| formula | space group | functional | adsorption energy of whole H2O in RPBE [eV] |
|---|---|---|---|
| Ti2ZnGa3(131) surface | Cmmm | RPBE | -0.41 |